Computed values

Task: estimate the B2GP-PLYP-D3(BJ)//ωB97X-D3(BJ) result for the gas-phase dissociative electron attachment e⁻ + InMe(dmae) → InMe⁻ + dmae (dmae: 2-dimethylaminoethoxo) (remark: not checked against measurements).
Answer: thermodynamic threshold energy at 0 K 2.40 eV

Q: What does transition-state theory on r2SCAN+rVV10 give for the etch step (*N)2(*NH)Si(OH) + HF(g) → (*N)2SiF(OH)···*NH2 (HF adding across the Si-N back bond (to *NH), with a neighbouring group of the surface as the proton's relay) on β-Si₃N₄(0001) with 6.0 × 10¹⁴ OH/cm² and 6.0 × 10¹⁴ NH/cm² (supercell cross-section 1.50 nm²) (remark: this method missed its lab check on barriers; the surface is metastable, as it has a lower form)?
A: The common logarithm of the rate in s⁻¹ per empty site for crossing the barrier from the gas at 1 Torr and 25 °C is -7.3, the common logarithm of the rate in s⁻¹ per empty site for crossing the barrier from the gas at 1 Torr and 250 °C is -3.2, the common logarithm of the rate in s⁻¹ per empty site for crossing the barrier from the gas at 1 Torr and 600 °C is -1.0, the decadic logarithm of the barrier-crossing rate constant in s⁻¹ from the adsorbed state at 25 °C is -6.5, the decadic logarithm of the barrier-crossing rate constant in s⁻¹ from the adsorbed state at 250 °C is 1.6 and the decadic logarithm of the barrier-crossing rate constant in s⁻¹ from the adsorbed state at 600 °C is 5.9.

Task: estimate the DD-PBE0 on HSE06 geometries result for an O atom occupying a P lattice site in GaP (charge 0, spin 1/2, about C3v symmetry, nucleus: O with 3 Ga at 2.00 Å, part of the defect, 2.9 Å from the atom with the most spin).
Answer: ¹⁷O isotropic hyperfine coupling constant -190 MHz, A_dip(¹⁷O) (A∥ = A_iso + 2A_dip) -6.69 MHz, eQV_zz/h at the ¹⁷O nucleus 6.38 MHz and Voronoi spin population of the atom 0.099 electrons

Task: estimate the r2SCAN result for a Zn atom (bonded to 4 O; 3.30 Å from the defect) at an O vacancy (charge 0; the missing O was bonded to 1 In, 1 Ga and 2 Zn; nearest metals Ga at 1.5 Å, Zn at 1.7 Å, In at 2.3 Å, Zn at 2.6 Å and Zn at 3.3 Å) in amorphous InGaZnO4 (remark: not checked against measurements; a learned potential made the glass; with the core hole its sign may differ).
Answer: ΔE_B(Zn 1s, initial state) with respect to the pristine-film Zn average 0.14 eV and Zn 1s binding energy shift in the initial-state approximation, relative to the same atom without the defect -0.08 eV

Task: estimate the r2SCAN ΔSCF result for an O atom (bonded to 1 Ti at 1.90 Å and 2 Hf at 2.02 to 2.04 Å; 1.8 Å into the monoclinic HfO2(001) from the electrode's outer plane) in a stack of (001)-oriented monoclinic HfO₂ between (001)-oriented Ti₃AlC electrodes (remark: atoms' shifts narrowly missed their lab check; one small model of the interface; the stack's own moments are left out; the oxide's binding energies are probably too high).
Answer: O 1s core-level binding energy referenced to E_F and calibrated against one experimental peak 531.02 eV

Task: estimate the transition-state theory on r2SCAN+rVV10 result for HfCl4 adsorbed on a full inhibitor layer of butyl(dimethylamino)dimethylsilane (bound by SiMe2(nBu)(NMe2) + H* → SiC6H15* + C2H7N; 2.1 per nm²) on amorphous SiO2 with 4.1 OH per nm² (1.45 nm² cell) (remark: not checked against measurements; one patch of a glass that a learned potential made; the slab has a lower form; with estimated vibrations).
Answer: Arrhenius E_a for molecular desorption at 250 °C 0.80 eV, log10 of the pre-exponential for desorption of the adsorbed molecule without reaction, in s⁻¹, at 250 °C 17.3, log10 k_des (k_des in s⁻¹) for desorption of the intact molecule at 150 °C 7.8, log10 k_des (k_des in s⁻¹) for desorption of the intact molecule at 250 °C 9.6 and log10 k_des (k_des in s⁻¹) for desorption of the intact molecule at 350 °C 10.8

Q: What does rev-vdW-DF2 give for Mo(321) with adsorbed CCCHCHCC (remark: this method missed its lab check)?
A: The formation energy ΔE_f with respect to gaseous CH₄ and H₂ is 5.02 eV.

Task: estimate the RPBE//rev-vdW-DF2 result for C₂H₅(ads) → CH₃CH(ads) + H(ads) on NiSi(111) with mixed Ni/Si termination (remark: not checked against measurements).
Answer: reaction energy relative to isolated adsorbed species, without coadsorbate interactions 0.28 eV

Task: estimate the rev-vdW-DF2 result for the reaction NH* + O* → OH* + N* on N/Ti-terminated TiN(100) (remark: this method missed its lab check).
Answer: activation barrier with respect to the separately adsorbed reactants 1.13 eV

Task: estimate the r2SCAN+rVV10 result for the band of the antisymmetric C-F stretch of CF bonded to C and two F (mixed with the skeletal bend at C bonded to C and three F; the lower in wavenumber of 2 such; one mode per cell) at the reacting site after the step OH* + CF3COOH → O2CCF3* + H2O on HfO₂(1̄11) (monoclinic, hydroxylated, terminal OH 2.3/nm², bridging OH 2.3/nm²) (supercell cross-section 1.3 nm²) (remark: such values missed their lab check in r2SCAN+rVV10; the product may have lower forms).
Answer: ω_harm 1133 1/cm and harmonic band position after H → D exchange 1132 1/cm

Q: What does PBEsol ΔSCF on r2SCAN+rVV10 geometries give for a Ti atom (in C6H18N3Ti; bonded to 3 N, and to 2 W of the surface) of the adsorbed product of the step Ti(NMe2)4 → Ti(NMe2)3* + NMe2* on bare (110)-oriented tungsten surface (adsorbate coverage of 0.88 per nm²) (remark: its lab check passed, but had no case like this; its calibration, in a metal, may not carry over; the product may have lower forms; less sure for a transition metal in a compound)?
A: The Ti 2p3/2 core-level binding energy relative to E_F (calibrated against one experimental peak) is 454.25 eV.

Task: estimate the r2SCAN with a full core hole result for an O atom (neighbours Ga at 1.88 Å (which has 4 O), Zn at 2.04 Å (3 O), In at 2.12 Å (5 O), Zn at 2.15 Å (5 O); 2.56 Å from the defect) at an O vacancy (charge 0; the missing O was bonded to 2 In and 2 Zn; nearest metals In at 1.8 Å, Zn at 2.0 Å, Zn at 2.1 Å, In at 2.4 Å and Zn at 3.2 Å) in amorphous In-Ga-Zn-O (In:Ga:Zn = 3:1:1) (1 eV broadening, energies calibrated against the measured ZnO peak) (remark: not checked against measurements; a learned potential made the glass).
Answer: O K-edge absorption intensity at the top of peak 1 of 2 (as a cross section) 1.22 Mb and cross section at the 2nd of 2 maxima in the O K-edge NEXAFS 0.93 Mb

Q: What does PBEsol + Boltzmann transport with a constant mean free path give for Y4C5 (space group Pbam) (r2SCAN structure, axes c < a < b) (remark: not checked against measurements)?
A: The transverse ordinary magnetoresistance Δρ/ρ_0 (three-axis mean, B × mean free path = 100 T·nm) is 0.99 %, the transverse ordinary magnetoresistance Δρ/ρ_0 (three-axis mean, B × mean free path = 1000 T·nm) is 27 %, the three-axis-averaged longitudinal orbital magnetoresistance at Bλ = 100 T·nm is 0.55 % and the three-axis-averaged longitudinal orbital magnetoresistance at Bλ = 1000 T·nm is 14 %.

Task: estimate the harmonic transition-state theory on optB88-vdW//rev-vdW-DF2 result for the surface reaction SiHCH₂CHCH₂(a) → CH₂CHCH₂(a) + SiH(a) over Ni-terminated Ni₂Si(100) (δ phase, axes b < a < c) (remark: the same calculation in rev-vdW-DF2 missed its lab check on barriers).
Answer: log10 of the forward rate constant in s⁻¹ at 200 °C 5.5, log10 of the forward rate constant in s⁻¹ at 300 °C 6.8, log10 of the forward rate constant in s⁻¹ at 400 °C 7.8 and log10 of the reverse rate constant in s⁻¹ at 300 °C, per site at unit coverages 6.6

Q: What does r2SCAN-D4//ωB97X-D3(BJ) give for gaseous ZnMe(iBu) (name: isobutyl(methyl)zinc) (remark: this method's mean absolute error is over its lab check's limit)?
A: The vertical ionization potential is 8.55 eV.

Q: What does LC-ωPBE-D3(BJ)/SMD//B3LYP-D4 give for the NH₃-assisted Si(OH)₃-NH₂ + H2O reaction (aqueous Si–N cleavage, silicon nitride cluster model) (microsolvated by 3 extra waters, 1 mol/L etchant, associative route) (remark: this method missed its lab check; the change with temperature is unreliable; ωB97M-V's Si-N barriers are far below those from measured etch rates)?
A: The lg(k/s⁻¹) per bond from Eyring theory at 80 °C and c(etchant) = 1 mol/L is 5.0.

Q: What does HSE06-D3//r2SCAN+rVV10 give for SiMe3(NMe2) adsorbed on bare Cu2O(111) (coverage 0.81 per nm², intact) (remark: not checked against measurements; the surface is metastable, as it has a lower form)?
A: The ΔE_ads (negative means binding) is -1.92 eV.

Q: What does optB88-vdW//rev-vdW-DF2 give for cyclo[CCCHCHCHCH]* → CCHCHCHCHC* on Ru(101̄1) (remark: the same calculation in rev-vdW-DF2 missed its lab check)?
A: The intrinsic activation energy of the surface step, from the adsorbed reactant is 1.34 eV.

Task: estimate the r2SCAN+rVV10 result for the reaction Si-N + NH3 → Si-NH2 + H-N of one molecule with one Si-N bond in glassy Si₂N₂O (one reaction site picked for a low-lying product, bond length 1.87 Å, first shell of the attacked Si: 1 O and 3 N, of the leaving N: 3 Si at 89° and 153° to the bond) (remark: a learned potential made the glass; the highest of 2 saddles).
Answer: transition-state ΔZPE with respect to the free molecule and the bare glass 0.05 eV

Task: estimate the r2SCAN result for TiSi₂ (space group Fddd, No. 70) (C54 structure, axes b < a < c, in compression along [010], other stresses relaxed).
Answer: σ_true (compression positive) at compressive strain ε = 0.8% 2.63 GPa, σ_true (compression positive) at compressive strain ε = 2% 6.86 GPa, σ_true (compression positive) at compressive strain ε = 4% 14.6 GPa, σ_true (compression positive) at compressive strain ε = 6% 23.1 GPa, σ_true (compression positive) at compressive strain ε = 8% 32.0 GPa and σ_true (compression positive) at compressive strain ε = 10% 41.0 GPa

Q: What does optB88-vdW//rev-vdW-DF2 give for the reaction ring-C6* → chain-C6* on Al/Ni-terminated NiAl(110) (chain-C6: a chain of bare carbon atoms, ring-C6: a ring of bare carbon atoms) (remark: not checked against measurements)?
A: The reaction energy relative to isolated adsorbed species, without coadsorbate interactions is -1.19 eV.

Q: What does r2SCAN give for a Ga atom (bonded to 5 O; 3.53 Å from the defect) at an O vacancy holding one H (charge +1; as H on metal; the missing O was bonded to 3 Ga; nearest metals Ga at 2.0 Å, Ga at 2.4 Å, Ga at 2.5 Å, Ga at 3.1 Å and Zn at 3.5 Å) in amorphous Ga-Zn oxide (Ga:Zn = 5:1) (remark: not checked against measurements; a learned potential made the glass; without the cell's charged background, about 0.2 eV higher per unit of positive charge; with the core hole its sign may differ)?
A: The ΔE_B(Ga 1s, initial state) with respect to the pristine-film Ga average is -0.05 eV and the Ga 1s binding energy shift in the initial-state approximation, relative to the same atom without the defect is -0.25 eV.

Task: estimate the r2SCAN-D4//ωB97X-D3(BJ) result for the gas-phase dissociation BCl(OH) → BCl + OH (remark: not checked against measurements).
Answer: BDE(0 K) 4.92 eV

Task: estimate the scalar-relativistic r2SCAN result for an isolated neutral Nb–Lu atom pair (screened-to-unscreened ratio of the internuclear potential, for the lowest state found) (remark: not checked against measurements).
Answer: screening function χ at an internuclear separation of 0.35 Å 0.0817, screening function χ at an internuclear separation of 0.4 Å 0.0640, screening function χ at an internuclear separation of 0.45 Å 0.0506, screening function χ at an internuclear separation of 0.5 Å 0.0398, screening function χ at an internuclear separation of 0.6 Å 0.0248 and screening function χ at an internuclear separation of 0.7 Å 0.0163